compound, symmetry, system, functional, remark, formation energy E_f [eV]
Pd6AuAg, P4/mmm, "neutral Ag antisite on the Au site, 32-atom simulation cell, with respect to the elemental phases", DFT (r2SCAN), -, 0.1
ordered InAs0.2Sb0.8, Cm, "neutral As antisite on the In site (next to 2 As and 2 Sb), 30-atom simulation cell, with respect to the elemental phases", MACE-MPA-0 (machine-learned potential), -, 1.1
Y2RuNi, Fm-3m, "neutral Ru monovacancy, 32-atom simulation cell, with respect to the elemental phases", DFT (r2SCAN), -, 0.8
TaW3Se5Te3, P3m1, "neutral Se self-interstitial, 48-atom simulation cell, with respect to the elemental phases", rev-vdW-DF2, doubtful: it includes the strain energy of another functional's geometry, 2.8
InGa5P2As4, Cm, "neutral Ga-on-As antisite (site 2 of 4), 36-atom cell, from the pure elements", DFT (r2SCAN), -, 2.0
Y2TaPd9, P4/mmm, "neutral Y monovacancy, 24-atom simulation cell, with respect to the elemental phases", DFT (PBEsol), -, 5.5
Mg3In2SnO8, Cm, "neutral O vacancy (site 5 of 8), 28-atom cell, from the pure elements", MACE-MPA-0 (machine-learned potential), -, 4.4
Ti4NbN4, I4/m, "neutral Ti antisite on the Nb site, 36-atom simulation cell, with respect to the elemental phases", DFT (PBEsol), -, -0.8
Ti4N, Cmmm, "neutral N self-interstitial, 30-atom cell, Ti-rich growth conditions", DFT (r2SCAN), -, -0.2
ZrCo3Si2, P6/mmm, "neutral Co monovacancy, 36-atom simulation cell, with respect to the elemental phases", DFT (r2SCAN), -, 2.0
Cs2K2HgAs2, R-3m, "neutral Hg monovacancy, 28-atom simulation cell, with respect to the elemental phases", r2SCAN+rVV10, -, 1.6
Ta5GaB2, Fmmm, "neutral Ga antisite on the Ta site (14-fold site), 32-atom simulation cell, with respect to the elemental phases", DFT (PBEsol), -, 1.2